Simulation summary

formula & symmetry & system & functional & remark & result \\
\hline
clean Ru(0001) & - & ordered monolayer of the phosphonic acid C6H2F5O3P (R-PO(OH)2 → RPO3H* + ½ H2, R = pentafluorophenyl), molecules packed at 3.17 per nm², 2 to a cell & rev-vdW-DF2 & this kind of calculation missed its lab check; such tilts were far too large & mean chain tilt from the substrate normal 3.5 ° \\
Mg on Hf's site near the interface of amorphous HfO2 on amorphous SiO2 & - & 0.2 Å into the amorphous SiO2 from interface 2, at a site bonded to 7 O & r2SCAN meta-GGA & one site in one model; includes a wider rearrangement of the stack; involves a charge at which the stack's own anions bond to each other; not converged with the cell's size; the same calculation in HSE06 missed its lab check & 0/-2 CTL referenced to the VBM of amorphous HfO2 0.56 eV \\
OH-functionalized amorphous InGaZnO4 (6.9 groups/nm²) & - & reaction O-H* + HfCp(NMe2)3 → O-Hf(C5H5)(NMe2)2* + HNMe2 (first ligand exchange), 1.16 nm² surface cell & r2SCAN+rVV10 & not checked against measurements; one patch of a glass that a learned potential made & reactant adsorption energy (negative if bound) -2.61 eV; reaction energy after byproduct desorption, relative to the separated reactants -1.63 eV; E_rxn at the preferred site among those considered (non-interacting reactants to non-interacting products) -2.56 eV; ΔE_rxn from separated reactants to products still adsorbed on the surface -2.32 eV; energy of desorption of the volatile reaction product 0.69 eV \\
corundum (Al2O3) & - & Vac_O-Y_Al associate, net spin moment: 0 μB for charge +2, 1 μB for charge +1, metastable defect configuration for charge +1 & HSE06 hybrid DFT & - & (+/2+) double donor level above the valence band 3.76 eV; (+/2+) double donor level below the conduction band 4.36 eV \\
pristine (001) facet of m-HfO2 & - & surface Hf atom (bonded to 5 O, and to F of the adsorbate; 0.9 Å below the adsorbate-free surface's top heavy atom) beside intact adsorbed CHF3, adsorbed at an areal density of 0.95/nm² & r2SCAN ΔSCF on r2SCAN+rVV10 geometries & its lab check passed, but had no case like this; the surface is metastable, as it has a lower form; a bond of the surface opens; less sure for a transition metal in a compound & Hf 4f7/2 core-level shift with respect to the substrate line -0.10 eV; initial-state Hf 4f7/2 chemical shift referenced to the substrate signal -0.30 eV; Hf 4f7/2 XPS shift due to final-state effects, measured from the substrate's own peak 0.20 eV \\
Ni & Fm-3m & kink in the B step (close-packed, with a triangular microfacet) on the (111) surface, unreconstructed, from the vicinal (13 15 7) surface with kinks 8.6 Å apart and terraces 7.1 Å wide, for the Ni atom with 8 neighbours within 2.94 Å & DFT (PBEsol) & - & atomic shift from the bulk-truncated position perpendicular to the vicinal plane (positive toward the vacuum) -0.07 angstrom; average change from bulk in the lengths of bonds to neighboring atoms -1.2 %; centre of the occupied d band (ε_d − E_F) -1.76 eV; atomic magnetic moment 0.71 μB \\
wz-ZnO:Na,Al with 8.33% Na and 8.33% Al as percentages of all cation sites & - & no applied stress, one quasirandom Zn40Na4Al4O48 supercell, lowest-energy route found for polarity inversion of 48 f.u., path unconstrained & r2SCAN meta-GGA & not checked against measurements & switching barrier E_b 48.5 meV per formula unit \\
fluorinated rutile SnO2(110) slab with 9.3 surface F per nm² & - & reaction Sn* + 4 F* + 4 C2H6(g) → Sn vacancy + Sn(C2H5)4(g) + 4 HF(g) at a top Sn atom (originally bonded to 5 O and 1 F), surface unit cell of 1.29 nm² & r2SCAN+rVV10 & this method missed its lab check on which materials etch; sensitive to the slab's thickness & overall reaction energy, normalised to the number of atoms removed 9.44 eV \\